According to HSE06, cubic lead titanium oxide [Pm-3m, cubic] (started as Pmmm) has a computed min. direct gap of 2.692 eV.